Computed values

Formula & System & Method & Remark & Result \\
\hline
clean ruthenium (0001) surface & reaction CoCp2 → C10H9Co* + H* (by C-H scission; CoCp2 = bis(cyclopentadienyl)cobalt) at a full inhibitor layer of butanethiol (bound by BuSH → C4H9S* + ½ H2; 5.7 per nm²), at a gas pressure of 10 Pa, in a 1.57 nm² simulation cell & transition-state theory on rev-vdW-DF2//r2SCAN+rVV10 & not checked against measurements; a structure isn't fully relaxed; from a constrained structure, not a true saddle; the inhibitors move aside, over an unknown barrier; with estimated vibrations & Arrhenius E$_{a}$ of the reaction from the adsorbed state at 250 °C 4.96 eV; common logarithm of the forward reaction rate coefficient (per second, from the adsorbed state) at 250 °C -36.1; log10 of the reactive uptake coefficient at 250 °C -48.4 \\
pristine TiN(100) & reaction MoCl5 → MoCl4* + Cl* at a full inhibitor layer of pyridine (bound by pyridine → C5H4N* + ½ H2; 4.5 per nm²), at a gas pressure of 10 Pa, in a 1.78 nm² simulation cell & transition-state theory on r2SCAN+rVV10 & not checked against measurements; each molecule is taken to wait as the bound ion; from a constrained structure, not a true saddle; its electronic state is in doubt; the adsorbed precursor is ionized, so this holds only at about one per cell; the top may be a constrained point on the way into the layer; with estimated vibrations & Arrhenius E$_{a}$ of the reaction from the adsorbed state at 400 °C 0.54 eV; log10 of the prefactor of the reaction from the adsorbed state in s⁻¹ at 400 °C 10.8 \\